DFT results

| Formula | Symmetry | System | Method | Remark | Result |
|---|---|---|---|---|---|
| monoclinic Pt4Rh3Cr2 | C2/m, #12 | - | MGGAC | not the ground state; doubtful | density of states within about 0.2 eV of the Fermi level 0.947 states/eV per atom; spin polarisation near the Fermi level 35.30 %; largest spin moment on one atom 3.270 μB |
| hexagonal MoNbN2 (11-20) surface | P63/mmc, #194 | 7.2 Å slab | MS-B86bl | doubtful: it includes the strain energy of another functional's geometry | surface energy 2.66 J/m² |
| orthorhombic SnPd7Sb2 | Fmmm, #69 | antimony-site germanium (GeSb), 1 out of 6 | SOGGA | doubtful: it includes the strain energy of another functional's geometry | substitution energy -0.21 eV |
| Sn3S2Se4 | - | neutral vacant tin site (VSn) (next to 1 S and 5 Se) in a sheet, 27-atom cell, chemical potentials of the pure elements | GGA-PBEsol | - | defect formation energy 2.47 eV |
| cubic AgScCs2F6 (110) surface | Fm-3m, #225 | 12.6 Å slab | HSE | - | calculated smallest direct gap 4.845 eV |
| Ir2WTi3 | - | thin film exposing the (110) face, approx. thickness: 9 Å, orientation: {110} (parent cubic basis), substitution: Co for outermost Ir | r²SCAN | - | density of states within about 0.2 eV of the Fermi level 0.918 states/eV per atom |
| orthorhombic GaSF | Pnnm, #58 | atomically thin sheet, 1-layer slab | HISS | - | calculated band gap 5.66 eV |
| tetragonal Rh2CsAs2 (101) surface | I4/mmm, #139 | 7.7 Å slab | r²SCAN | - | work function 3.87 eV |